r²SCAN predicts that the (10-2) double perovskite LiLa2TaO6 surface has a γ_surf of 0.97 J m-2.
r²SCAN gives the (10-2) Cd4Ta2O9 surface (P2_1/c, #14) a γ_surf of 1.16 J m-2.
r2SCAN+rVV10 predicts that the (101) CoGa3 surface (P4_2/mnm, #136) (spin polarization neglected) has a γ_surf of 1.44 J m-2.
r²SCAN gives the (131) AgTiRuO6 surface (Cmmm, #65) a γ_surf of 0.54 J m-2.